At the PBEsol+SOC level, molybdenum(VI) oxide (MoO3) (space group P6/mmm, No. 191) shows an electronic density of states near the Fermi level (within about 0.2 eV) of 0.172 states/eV per atom and a mean carrier speed at the Fermi energy of 6.243 10⁵ m/s.
At the r2SCAN level, CdO (space group Fm-3m) (+1% biaxial strain in the (001) plane) shows an electronic density of states near the Fermi level (within about 0.2 eV) of 0.052 states/eV per atom, an E_strain of 1.611 meV per atom and a mean in-plane normal stress in the tension-positive convention of 2.080 GPa.